First-principles data

LaYNi8Ge2 (Immm)
functional: GGA-PBEsol
density of states within about 0.4 eV of the Fermi level: 0.660 states/eV per atom
shear modulus (Hill average): 65.66 GPa
Young's modulus (Hill average): 172.8 GPa
highest zone-centre vibration of the computed cell: 305.6 cm⁻¹
energy of mixing from LaNi4Ge and YNi4Ge in the Cmmm structure: 0.393 meV/atom
Poisson's ratio (Hill average): 0.316

monoclinic TaWMo$_4$ (C2/m)
functional: r²SCAN
density of states within about 0.4 eV of the Fermi level: 0.461 states/eV per atom
highest zone-centre vibration of the computed cell: 283.0 cm⁻¹

monoclinic Ta$_6$C$_5$ (C2/m)
functional: N12
density of states within about 0.4 eV of the Fermi level: 0.312 states/eV per atom

orthorhombic TiNbSi$_4$C$_6$ (Pmm2)
functional: TPSS
density of states within about 0.4 eV of the Fermi level: 0.208 states/eV per atom

NiCu3Ag (Cm)
functional: GGA-PBEsol
density of states within about 0.4 eV of the Fermi level: 0.525 states/eV per atom
shear modulus (Hill average): 50.55 GPa
Young's modulus (Hill average): 137.7 GPa
highest zone-centre vibration of the computed cell: 234.6 cm⁻¹
energy of mixing from NiCu4 and NiAg4 in the I4/m structure: 58.16 meV/atom
Poisson's ratio (Hill average): 0.362

trigonal SbAs$_5$P$_6$ (P31m)
functional: r²SCAN+D3(BJ)
density of states within about 0.4 eV of the Fermi level: 0.123 states/eV per atom
highest zone-centre vibration of the computed cell: 416.5 cm⁻¹
energy of mixing from AsP and SbP in the P-3m1 structure: 6.849 meV/atom

9R-BaRuO$_3$ (R-3m), uniaxial strain ∥ [0001]: +1.6%, transverse dimensions constant
functional: SOGGA11
density of states within about 0.4 eV of the Fermi level: 0.594 states/eV per atom
energy relative to the unstrained cell: 1.706 meV/atom
uniaxial stress, positive in tension: 3.228 GPa

Cd3HgTl4Cl4 (I-42m), +2.4% biaxial strain in the (001) plane, other dimensions held
functional: r²SCAN+SOC
remark: doubtful
density of states within about 0.4 eV of the Fermi level: 0.093 states/eV per atom

orthorhombic Ta$_2$Nb$_3$W (Cmmm)
functional: HSE
density of states within about 0.4 eV of the Fermi level: 1.005 states/eV per atom
highest zone-centre vibration of the computed cell: 217.7 cm⁻¹
energy of mixing from Nb5W and Ta5W in the Cmmm structure: 4.669 meV/atom

tetragonal Ir$_3$NiSi$_2$ (P-4m2)
functional: vdW-DF3-opt1
density of states within about 0.4 eV of the Fermi level: 0.605 states/eV per atom

trigonal InGa$_5$P$_3$Bi$_3$ (P3m1)
functional: vdW-DF3-opt1
density of states within about 0.4 eV of the Fermi level: 0.193 states/eV per atom

rock-salt ZrC
functional: DFT-LDA
density of states within about 0.4 eV of the Fermi level: 0.158 states/eV per atom

La6As2SbBiP2 (C2/m)
functional: TM
density of states within about 0.4 eV of the Fermi level: 0.160 states/eV per atom

rhombohedral Al$_2$GaB$_6$ (R-3m)
functional: r²SCAN+D4
density of states within about 0.4 eV of the Fermi level: 0.119 states/eV per atom
energy of mixing from AlB2 and GaB2 in the P6/mmm structure: 16.84 meV/atom

rhombohedral Sn$_2$Pb$_5$Si (R3m)
functional: r²SCAN
density of states within about 0.4 eV of the Fermi level: 0.216 states/eV per atom
shear modulus (Hill average): 15.53 GPa
Young's modulus (Hill average): 40.56 GPa
elastic constant C11: 57.50 GPa
elastic constant C12: 24.15 GPa
elastic constant C13: 21.64 GPa

tetragonal Zr$_5$VAu$_2$ (P-4m2)
functional: r²SCAN
remark: not the ground state
density of states within about 0.4 eV of the Fermi level: 0.772 states/eV per atom
spin polarisation near the Fermi level: -6.67 %
highest zone-centre vibration of the computed cell: 248.0 cm⁻¹
largest spin moment on one atom: 2.352 μB
energy of mixing from V3Au and Zr3Au in the Pm-3n structure: 6.805 meV/atom